Task: estimate the rev-vdW-DF2 result for HfI3* dissociation to HfI2* + I* over Si-terminated HfSi(210) (lattice constants b < c < a).
Answer: r(Hf···I) of the scissile bond in the transition structure 4.19 Å, imaginary frequency of the transition state (magnitude, rigid slab) 25 cm-1, net charge on the adsorbate at the saddle point (Bader partitioning) -0.37 e and zero-point energy correction to the forward activation energy -0.01 eV